[MACE-MPA-0 (machine-learned potential)] Ba2RuHgO6 [Fm-3m]: longitudinal speed of sound in a polycrystal = 4.486 km/s, transverse speed of sound in a polycrystal = 2.068 km/s, elastic Debye temperature = 278.9 K
[HISS] Ti6IrBi [Pm-3]: longitudinal speed of sound in a polycrystal = 5.338 km/s, transverse speed of sound in a polycrystal = 2.697 km/s, elastic Debye temperature = 352.3 K
[DFT-PBEsol] Ti2Rh2Co2ZnAl [Imma]: longitudinal speed of sound in a polycrystal = 6.107 km/s, transverse speed of sound in a polycrystal = 3.029 km/s, elastic Debye temperature = 432.9 K
[DFT (r2SCAN)] Ir7Sn [Fm-3m]: longitudinal speed of sound in a polycrystal = 5.335 km/s, transverse speed of sound in a polycrystal = 3.038 km/s, elastic Debye temperature = 408.9 K
[PET-MAD-S 1.6 (machine-learned potential)] IrGa2 [Fm-3m]: longitudinal speed of sound in a polycrystal = 4.024 km/s, transverse speed of sound in a polycrystal = 1.515 km/s, elastic Debye temperature = 198.3 K
[DFT-PBEsol] Co5Pt6 [Immm]: longitudinal speed of sound in a polycrystal = 4.518 km/s, transverse speed of sound in a polycrystal = 2.297 km/s, elastic Debye temperature = 321.0 K
[HSE12s] VRuFeIn [F-43m]: longitudinal speed of sound in a polycrystal = 6.122 km/s, transverse speed of sound in a polycrystal = 3.401 km/s, elastic Debye temperature = 468.8 K
[SevenNet-l3i5 (machine-learned potential)] MgTiNi4 [F-43m], on the lattice of MgZrNi4: longitudinal speed of sound in a polycrystal = 5.348 km/s, transverse speed of sound in a polycrystal = 2.753 km/s, elastic Debye temperature = 385.2 K